DFT results

DFT-PBEsol predicts that C diffusion along the Σ27 (115)[1-10] symmetric tilt grain boundary in fcc Cu (remark: the same calculation in r2SCAN missed its lab check) has a ΔE_sub of C relative to the most stable C state there of 0.87 eV and an energy penalty for interstitial occupancy by C relative to its most stable state there of 0.00 eV.